First-principles data

formula	symmetry	functional	density [g/cm³]	energy above competing phases [meV/atom]	cohesive energy [eV/atom]
Cu3Pd2PtO6	#53	r2SCAN	8.26	-1	4.25